compound	case	method	remark	mean bond distance around Nd [angstrom]	effective coordination number of Nd	mean bond distance around Lu [angstrom]	effective coordination number of Lu
NdLuO3 (hexagonal, 4H polytype)	zero-stress equilibrium geometry, P1 symmetry	r2SCAN+rVV10	not checked against measurements; the 4H hexagonal cell is probably only metastable; the 4H hexagonal cell is partly reconstructed; the 4H hexagonal cell's phonons weren't tested	2.369	5.5	2.198	5.6